{"formula": "RuRh2Ga3", "sg": "P4/mmm", "case": "(101) surface, 8.5 Å film", "xc": "HISS", "calculated band gap [eV]": 0.00}
{"formula": "MgBa2P2", "sg": "Cmc21", "xc": "HISS", "calculated band gap [eV]": 1.84}
{"formula": "Cr2W3(101) slab", "sg": "P4/mmm", "case": "thickness t = 11.9 Å", "xc": "HSEsol", "calculated band gap [eV]": 0.00}
{"formula": "dehydroxylated pyrophyllite (Al2Si4O11)", "sg": "P-1", "xc": "vdW-DF-C09", "calculated band gap [eV]": 4.37}
{"formula": "Bi5Ga2Ba5", "sg": "C2/m", "xc": "HISS", "calculated band gap [eV]": 0.00}
{"formula": "half-Heusler PdMgSb(110) slab", "case": "thickness t = 19.9 Å", "xc": "HISS", "calculated band gap [eV]": 0.00}
{"formula": "L12 AlPt3", "xc": "PBEsol", "calculated band gap [eV]": 0.00}
{"formula": "Rh3YP", "sg": "I4mm", "xc": "r2SCAN", "calculated band gap [eV]": 0.00}
{"formula": "CrNb3", "sg": "Fm-3m", "xc": "r2SCAN", "calculated band gap [eV]": 0.00}
{"formula": "CoPt4Ni", "sg": "P4/mmm", "xc": "HSE06", "calculated band gap [eV]": 0.00}
{"formula": "Au2Ca2PSb", "sg": "P3m1", "xc": "HSE06", "calculated band gap [eV]": 0.00}
{"formula": "CuScOS(11-20) slab", "sg": "R-3m", "case": "thickness t = 5.4 Å", "xc": "HSE06", "calculated band gap [eV]": 1.93}
{"formula": "Ni3Ru4(001) slab", "sg": "C2/m", "case": "thickness t = 15.2 Å", "xc": "r2SCAN", "calculated band gap [eV]": 0.00}
{"formula": "In4AlP2Sb3", "sg": "Imm2", "case": "(010) surface, 4.4 Å film", "xc": "HSE06", "calculated band gap [eV]": 1.02}
{"formula": "CdCu2GeS3Te", "sg": "Cm", "xc": "PBEsol", "calculated band gap [eV]": 0.15}
{"formula": "Y8FeGa2", "sg": "C2/m", "case": "(100) surface, 8.5 Å film", "xc": "r2SCAN", "calculated band gap [eV]": 0.00}